SiO2 on Si(110), Si atom (bonded to 1 O at 1.66 Å and 3 Si at 2.34 to 2.40 Å; 5.3 Å from the defect's centre; 0.7 Å into the Si from the interface) at interstitial H (charge +1; 0.1 Å into the amorphous SiO2 from the interface) in a stack
functional: r²SCAN ΔSCF on HSE06 geometries
remark: atoms' shifts narrowly missed their lab check; one small model of the interface; the frozen core made Si's shifts 12% too large in test molecules
binding-energy shift of the Si 2p photoemission line from its mean position in the defect-free Si interior: 1.26 eV